First-principles data

We ran DFT-HSE06 on SrLaInSeS3 (Pmc2_1) and found that its theoretical least direct gap is 2.04 eV and its theoretical band gap with spin-orbit coupling is 1.87 eV.

When the (10-12) surface of YAuGe (P6_3mc) is calculated with DFT-r2SCAN, the surface energy is 1.14 J/m2.